Computed values

1. freestanding Hf0.5Zr0.5O2 membrane with (010) faces and 6 cation layers, derived from the polar oIII polymorph (Pca2_1), polar c axis, alternating Hf and Zr planes, under +1.5% biaxial strain, clean surfaces: HSE06 on r2SCAN+rVV10 geometries (remark: not checked against measurements; it may have no barrier to the lower form; only metastable) surface energy (mean of both faces, relative to the equally strained crystal) 1.8 J/m², energy relative to the bulk monoclinic (P21/c) phase without strain 583.7 meV per cation, magnitude of the difference between its faces' vacuum levels 0.00 eV
2. a free-standing (110) film of 3 cation layers cut from zinc blende (F-43m) AlN, indexed on a 4.4 × 4.4 × 4.4 Å cell, bare: LDA on r2SCAN+rVV10 geometries (remark: not checked against measurements) surface energy (mean of both faces) 2.7 J/m², energy relative to the bulk wurtzite (P63mc) phase 1549.0 meV per cation, energy of the crystal that it was cut from relative to the bulk wurtzite (P63mc) phase 45.3 meV per cation, magnitude of the difference between its faces' vacuum levels 0.00 eV
3. free-standing (-101) slab of monoclinic (P21/c) ZrO2 with 8 cation layers, double-sided NH3 adsorption, 1 per side per 35 Å² cell: r2SCAN on r2SCAN+rVV10 geometries (remark: not checked against measurements) surface energy (mean of both faces, relative to the crystal and free NH3 at 0 K) 0.9 J/m², energy relative to the bulk monoclinic (P21/c) phase and free NH3 at 0 K 257.1 meV per cation, energy change from the bare film (per NH3 taken up, negative if favorable) -1.179 eV
4. free-standing (-111) slab of monoclinic (P21/c) HfO2 with 2 cation layers, no adsorbates: LDA on r2SCAN+rVV10 geometries (remark: not checked against measurements) surface energy (mean of both faces) 1.4 J/m², energy relative to the bulk monoclinic (P21/c) phase 927.7 meV per cation, magnitude of the difference between its faces' vacuum levels 0.00 eV
5. Al3Ta (I4/mmm), (101) surface, outer planes as cut: Al/Ta/Al/Al at depths of 0.0/0.9/1.8/2.6 Å, axes: 3.8 × 3.8 × 8.6 Å: RPBE//rev-vdW-DF2 (remark: not checked against measurements) surface energy (at mid-range chemical potentials) 2.2 J/m²
6. free-standing α-Al2O3(01-12) slab (corundum, R-3c) with 8 cation layers, indexed with a = 4.8 Å, b = 4.8 Å, c = 13.0 Å, coverage of 1 HF per 24 Å² on each surface: one-shot HSE06 on r2SCAN+rVV10 orbitals and geometries (remark: not checked against measurements) surface energy (mean of both faces, relative to the crystal and free HF at 0 K) 0.5 J/m², energy relative to the bulk α (corundum, R-3c) phase and free HF at 0 K 89.6 meV per cation, energy change from the bare film (per HF taken up, negative if favorable) -2.016 eV
7. a free-standing (110) film of 12 cation layers cut from rock salt (Fm-3m) ZnO, bare: LDA on r2SCAN+rVV10 geometries (remark: not checked against measurements) surface energy (mean of both faces) 1.8 J/m², energy relative to the bulk wurtzite (P63mc) phase 460.9 meV per cation, energy of the crystal that it was cut from relative to the bulk wurtzite (P63mc) phase 216.6 meV per cation, magnitude of the difference between its faces' vacuum levels 0.00 eV
8. free-standing (101)-oriented anatase TiO2 film (I41/amd, 4 cation layers thick), no adsorbates: HSE06 on r2SCAN+rVV10 geometries (remark: not checked against measurements) surface energy (mean of both faces) 0.6 J/m², magnitude of the difference between its faces' vacuum levels 0.00 eV
9. Ru(01-16) (P63/mmc, #194), unreconstructed (0001) vicinal: r2SCAN+rVV10 on rescaled PBEsol geometries (remark: not checked against measurements) surface energy 3.5 J/m²
10. RhSi (rhodium silicide) (Pnma, #62), (201) surface plane, outer planes as cut: Rh/Rh/Si/Si at depths of 0.0/0.2/0.3/1.2 Å, axes: 5.6 × 3.1 × 6.4 Å: r2SCAN+rVV10//rev-vdW-DF2 (remark: not checked against measurements) surface energy (at mid-range chemical potentials) 3.0 J/m²